Calculated properties

Task: estimate the r2SCAN result for an O atom (bonded to 1 In and 2 Ga at 1.82 to 2.19 Å) in amorphous InGaZnO$_4$ (a-InGaZnO$_4$) (melt-quench model no. 7, without defects) (remark: such values missed their lab check; a learned potential made the glass).
Answer: quadrupole coupling C_Q of ¹⁷O 4.97 MHz and field-gradient asymmetry η 0.64